Computed values

compound & system & method & remark & decadic logarithm of the uptake rate ratio r(Ru(0001))/r(HfO2) at 150 °C \\
\hline
bare Ru(0001) vs. a-HfO2 (6.7 OH/nm²) & initial uptake of tetrakis(dimethylamido)hafnium after the inhibitor butylamine (100 Pa; a full layer wherever it stays), partial pressure of the precursor: 10 Pa & transition-state theory on optB88-vdW//r²SCAN+rVV10 (no better than guessing on published processes) & r2SCAN+rVV10 missed its lab check on sticking probabilities; first steps on ideal surfaces, not a film's selectivity; one patch of a glass that a learned potential made; this approach missed its lab check on selectivity; uptake on Ru(0001) may be too high & -8.4 \\